DFT results

| Formula | Space group | Method | Result |
|---|---|---|---|
| CaMgGe2O6 | C2/c | DFT-r2SCAN | electronic permittivity by r2SCAN 3.20 |
| triclinic ScTe2O5Cl | No. 2 | r2SCAN+rVV10 | net moment 0.00 μB per atom |
| cubic Cu2BeAl | No. 225 | DFT-r2SCAN | energy of formation -0.15 eV per atom |
| cubic Sc2Ir6P | No. 225 | DFT-r2SCAN | share of sunlight that a flat surface absorbs 43 %; plasmonic quality −ε1/ε2 at 450 nm 0.00; reflectance at 450 nm 55 %; contrast of the reflectance between polarisations at 450 nm 0 points |